Calculated properties

Compound & Symmetry & System & Method & Remark & Result \\
\hline
DyTlSe$_{2}$ & R-3m & - & LDA+U & - & total magnetic moment per atom 1.2 μB/atom \\
CaPt$_{2}$Ga$_{2}$ & - & thin film exposing the (100) face, roughly 8 angstroms thick, using the ordered phase's crystallographic axes & GGA-PBEsol & - & theoretical energy band gap 0.0 eV \\
ScAu$_{2}$AgGa$_{2}$ & P-3m1 & (11-20) face, 8.9 Å thin film & HSE06 & - & density of states within about 0.2 eV of the Fermi energy 0.404 states/eV per atom \\
ordered Ba$_{0.5}$Ca$_{0.5}$ & P4/nmm & (110) face, 9.9 Å thin film & r²SCAN+SOC & - & density of states within about 0.2 eV of the Fermi energy 1.397 states/eV per atom \\
CaRuO$_{4}$ & I4$_{1}$ & $\mathrm{Cu_{i}}^{×}$ defect, 24-atom cell, chemical potentials of the pure elements & rMS-RPBEl & doubtful: it includes the strain energy of another functional's geometry & defect formation energy 1.2 eV \\
Mg$_{4}$AlNbO$_{8}$ & F-43m & $\mathrm{V_{Al}}^{×}$ defect, supercell size: 56 atoms & GGA-PBEsol & - & total spin magnetic moment of the cell 3 μ_B; maximum local spin moment 0.541 μ_B \\
MgCoCrS$_{4}$ & Imma & $\mathrm{Bi_{S}}$ defect (next to 2 Co, 1 Cr and 1 Mg), sublattice concentration 1/16 & r²SCAN+rVV10 & - & theoretical widest gap in the density of states around E$_{F}$ 0.263 eV; theoretical electronic gap between occupied and empty levels 0.263 eV \\
Ca$_{3}$Cu$_{4}$ & R-3 & $\mathrm{Ca_{i}}^{×}$ defect, 28-atom supercell, Cu-rich conditions & PET-OMat-S (machine-learned potential) & doubtful: the cell, or its vacuum, may be too small for this result & defect formation energy 0.5 eV \\
Pd$_{3}$Cu$_{5}$ & Cmmm & - & r²SCAN & - & density of states within about 0.4 eV of the Fermi energy 0.466 states/eV per atom \\
Cs$_{2}$AgVS$_{4}$ & Fddd & (010) face, 7.0 Å thin film & LDA & doubtful: it includes the strain energy of another functional's geometry & γ$_{surf}$ 0.2 J m-2 \\
PbSn$_{2}$S$_{3}$ & P-3m1 & (11-20) face, 6.1 Å thin film & GGA-PBEsol & - & γ$_{surf}$ 0.6 J m-2 \\
ordered Co$_{3}$Al$_{3.5}$Ga$_{0.5}$ & Pm & - & N12 & - & density of states within about 0.4 eV of the Fermi energy 0.690 states/eV per atom \\